sinoite (Si2N2O), V_N-H_i complex, charge +1, spin 1/2, about C1 symmetry, nucleus: H with 1 Si at 1.55 Å, part of the defect, 2.35 Å from the atom with the most spin
functional: HSE06 hybrid DFT
remark: this charge is never the stable one
A_iso(¹H): 93.4 MHz
¹H anisotropic hyperfine constant b (A∥ = a + 2b): 21.5 MHz
∫(ρ↑ − ρ↓) dV over the atom's Voronoi cell: 0.207 electrons
N_s↑ − N_s↓ in the atom's PAW sphere: 0.024 electrons
local p-channel spin population (PAW-sphere projection): 0.011 electrons

quartz (SiO2) [P3221, trigonal], Al_Si-H_i complex, charge -1, spin 1/2, about C1 symmetry, nucleus: H with 6 O at 2.24 to 2.48 Å, 1 Al at 2.44 Å and 1 Si at 2.53 Å, part of the defect and with the most spin
functional: r²SCAN on HSE06 geometries
remark: this charge is never the stable one
A_iso(¹H): 1430 MHz
¹H anisotropic hyperfine constant b (A∥ = a + 2b): 2.20 MHz
∫(ρ↑ − ρ↓) dV over the atom's Voronoi cell: 0.813 electrons

beta-Si3N4 [P63/m, hexagonal], H_i-H_i complex, charge -1, spin 1/2, about Cs symmetry, nucleus: H with 1 H at 0.74 Å, part of the defect, 2.84 Å from the atom with the most spin, mean of 2 alike
functional: r²SCAN on HSE06 geometries
remark: this charge is never the stable one
A_iso(¹H): -0.74 MHz
¹H anisotropic hyperfine constant b (A∥ = a + 2b): 2.04 MHz
∫(ρ↑ − ρ↓) dV over the atom's Voronoi cell: 0.000 electrons

4H-SiC, H_i-H_i complex, 4H polytype, charge -1, spin 1/2, about C1 symmetry, nucleus: H with 4 Si at 1.79 to 1.83 Å, part of the defect, 3.81 Å from the atom with the most spin
functional: DD-PBE0 on HSE06 geometries
remark: this charge is never the stable one
A_iso(¹H): 23.6 MHz
¹H anisotropic hyperfine constant b (A∥ = a + 2b): 1.08 MHz
∫(ρ↑ − ρ↓) dV over the atom's Voronoi cell: 0.011 electrons

corundum (Al2O3), Mg_Al-H_i complex, charge -1, spin 1/2, about C3 symmetry, nucleus: H with 1 Mg at 1.90 Å, 1 Al at 1.91 Å and 6 O at 2.03 to 2.10 Å, part of the defect and with the most spin
functional: PBEsol on HSE06 geometries
remark: this charge is never the stable one
A_iso(¹H): 1287 MHz
¹H anisotropic hyperfine constant b (A∥ = a + 2b): 7.60 MHz
∫(ρ↑ − ρ↓) dV over the atom's Voronoi cell: 0.624 electrons

rutile TiO2, H_i-H_i complex, charge +1, spin 1/2, about C1 symmetry, nucleus: H with 1 O at 0.98 Å and 1 Ti at 2.38 Å, part of the defect, 3.06 Å from the atom with the most spin
functional: DD-PBE0 on HSE06 geometries
remark: this charge is never the stable one
A_iso(¹H): 0.04 MHz
¹H anisotropic hyperfine constant b (A∥ = a + 2b): 1.68 MHz
∫(ρ↑ − ρ↓) dV over the atom's Voronoi cell: 0.000 electrons

monoclinic HfO2, La_Hf-H_i complex, charge -1, spin 1/2, about C1 symmetry, nucleus: H with 1 O at 0.98 Å, 1 Hf at 2.37 Å and 1 La at 2.83 Å, part of the defect, 2.37 Å from the atom with the most spin
functional: HSE06 hybrid DFT
remark: this charge is never the stable one
A_iso(¹H): 6.58 MHz
¹H anisotropic hyperfine constant b (A∥ = a + 2b): 2.23 MHz
∫(ρ↑ − ρ↓) dV over the atom's Voronoi cell: 0.012 electrons
N_s↑ − N_s↓ in the atom's PAW sphere: 0.002 electrons

c-Si, V_Si-H_i complex, charge -1, spin 1, about C3v symmetry, nucleus: H with 1 Si at 1.48 Å, part of the defect, 2.72 Å from the atom with the most spin
functional: HSE06 hybrid DFT
remark: the ground state is unsure
A_iso(¹H): -1.35 MHz
¹H anisotropic hyperfine constant b (A∥ = a + 2b): 0.44 MHz
∫(ρ↑ − ρ↓) dV over the atom's Voronoi cell: 0.094 electrons
N_s↑ − N_s↓ in the atom's PAW sphere: -0.001 electrons
local p-channel spin population (PAW-sphere projection): 0.001 electrons

h-BN [P63/mmc], interstitial H next to interstitial H, at the measured lattice, charge -1, spin 1/2, about C2h symmetry, nucleus: H with 1 H at 0.97 Å and 1 B at 1.41 Å, part of the defect and with the most spin, mean of 2 alike
functional: HSE06 hybrid DFT
remark: this charge is never the stable one
A_iso(¹H): 299 MHz
¹H anisotropic hyperfine constant b (A∥ = a + 2b): 20.2 MHz
∫(ρ↑ − ρ↓) dV over the atom's Voronoi cell: 0.206 electrons
N_s↑ − N_s↓ in the atom's PAW sphere: 0.077 electrons
local p-channel spin population (PAW-sphere projection): 0.010 electrons

zinc-blende Si0.5Ge0.5 [F-43m, cubic], B_Ge-H_i complex, an ordered alloy, charge -1, spin 1/2, about C3v symmetry, nucleus: H with 1 B at 1.32 Å and 1 Si at 1.75 Å, part of the defect, 1.75 Å from the atom with the most spin
functional: DD-PBE0 on HSE06 geometries
remark: this charge is never the stable one; probably depends on the cell's size
A_iso(¹H): -19.1 MHz
¹H anisotropic hyperfine constant b (A∥ = a + 2b): 11.7 MHz
∫(ρ↑ − ρ↓) dV over the atom's Voronoi cell: 0.060 electrons

wurtzite AlN [P63mc, hexagonal], H_i-H_i complex, charge -1, spin 1/2, about C3v symmetry, nucleus: H with 3 Al at 1.75 to 1.76 Å, part of the defect, 2.22 Å from the atom with the most spin
functional: HSE06 hybrid DFT
remark: this charge is never the stable one
A_iso(¹H): 5.46 MHz
¹H anisotropic hyperfine constant b (A∥ = a + 2b): 3.95 MHz
∫(ρ↑ − ρ↓) dV over the atom's Voronoi cell: 0.001 electrons
N_s↑ − N_s↓ in the atom's PAW sphere: 0.001 electrons

wurtzite GaN [P63mc, hexagonal], H_i-N_i complex, charge +1, spin 1/2, about C1 symmetry, nucleus: H with 1 N at 1.03 Å, part of the defect, 1.92 Å from the atom with the most spin
functional: HSE06 hybrid DFT
A_iso(¹H): -14.1 MHz
¹H anisotropic hyperfine constant b (A∥ = a + 2b): 8.59 MHz
∫(ρ↑ − ρ↓) dV over the atom's Voronoi cell: 0.013 electrons
N_s↑ − N_s↓ in the atom's PAW sphere: -0.003 electrons
local p-channel spin population (PAW-sphere projection): 0.002 electrons